Calculated properties

Hg at the Al position in LaYAl₂O₆ (lanthanum yttrium aluminum oxide) (space group Imm2, no. 44) (sublattice concentration 1/8) was studied in PBE, where its total spin moment per cell equals 1 μB and its maximum spin magnetic moment on a single atom equals 0.213 μB.

Within PBEsol, the (010) surface of Ge2SSe (space group Cm) (5.8 Å film) is found to have an E_vac − E_CBM of 4.22 eV.